Calculated properties

Calculations on intermetallic Ru4FeAl3 (space group P4/mmm) with MACE-MPA-0 (machine-learned potential) yield an enthalpy of formation of -0.51 eV/atom.
With r²SCAN+SOC, we obtain for Pb4SSe2Te (space group R3m) (ordering with R3m symmetry, 10% of pairs unlike) (remark: doubtful: it includes the strain energy of another functional's geometry) an enthalpy of formation of -0.52 eV/atom.
Calculations on CrCu2 (space group I4/mmm) with PBEsol (remark: not the ground state; doubtful) yield an enthalpy of formation of 0.23 eV/atom.
Calculations on the potassium sodium chloride KNa2Cl3 (space group P-3m1) with r²SCAN yield an enthalpy of formation of -2.13 eV/atom.
With PET-OMAD-S+D3(BJ) (machine-learned potential), we obtain for AlGa3S4I4 (space group Cm) (remark: doubtful: it relaxed to a cell whose proportions differ from the given one's by over 8%) an enthalpy of formation of -0.86 eV/atom.
With HSE06+D3(BJ), we obtain for Pt3TeSSe4 (space group P3m1) (remark: doubtful: it includes the strain energy of another functional's geometry) an enthalpy of formation of -0.43 eV/atom.
Calculations on C6H12N2S4 (space group P-1) with r²SCAN+D3(BJ) yield an enthalpy of formation of -0.13 eV/atom.
With PBEsol, we obtain for the vanadium tungsten titanium carbide VWTi2C4 (space group R-3m) an enthalpy of formation of -0.62 eV/atom.
With RPA@r²SCAN, we obtain for intermetallic V2RhPt (space group Cmmm) an enthalpy of formation of -0.53 eV/atom.
With SevenNet-0 (machine-learned potential), we obtain for the sodium rhenium fluoride NaReF6 (space group Fm-3m) an enthalpy of formation of -2.35 eV/atom.
With BEEF-vdW, we obtain for Be3CdCu3S7 (space group R3m) (remark: doubtful: it includes the strain energy of another functional's geometry) an enthalpy of formation of -0.57 eV/atom.
With r²SCAN+D3(BJ), we obtain for VZrS2Se2 (space group C2/m) an enthalpy of formation of -1.26 eV/atom.
With HSE06, we obtain for intermetallic Rh4Cu6NiRu (space group P-1) (remark: doubtful: it includes the strain energy of another functional's geometry) an enthalpy of formation of 0.10 eV/atom.
With rSCAN, we obtain for the scandium lanthanum ruthenium oxide ScLaRu2O6 (space group C2/m) (remark: doubtful: it includes the strain energy of another functional's geometry) an enthalpy of formation of -2.06 eV/atom.
Calculations on In6AlAs6Bi (space group R3m) with r²SCAN yield an enthalpy of formation of -0.33 eV/atom.
With PET-OMat-S (machine-learned potential), we obtain for Cs3Rb2CuBiSb (space group R3m) an enthalpy of formation of -0.32 eV/atom.
With rVV10, we obtain for C15H10Se2 (space group P-1) an enthalpy of formation of 0.01 eV/atom.
Calculations on the sodium calcium gallium oxide NaCa2GaO4 (space group I-42m) with HSE06 yield an enthalpy of formation of -2.41 eV/atom.
With PBEsol, we obtain for SrLiAs (space group P63/mmc) an enthalpy of formation of -1.04 eV/atom.
Calculations on SeOH2 (space group Pca2_1) with LDA (remark: doubtful: it relaxed to a cell whose proportions differ from the given one's by over 8%) yield an enthalpy of formation of -0.59 eV/atom.
With r²SCAN, we obtain for intermetallic FeCoGa (space group I4mm) (remark: doubtful) an enthalpy of formation of -0.12 eV/atom.
Calculations on AlSbO4 (space group Cmcm) with LDA (remark: doubtful: it includes the strain energy of another functional's geometry) yield an enthalpy of formation of -2.08 eV/atom.
With PET-MAD-S 1.6 (machine-learned potential), we obtain for Cs2WCl4I2 (space group I4/mmm) an enthalpy of formation of -1.41 eV/atom.
With PBEsol, we obtain for the gold sulfide Au4S3 (space group I4_1/amd) an enthalpy of formation of 0.04 eV/atom.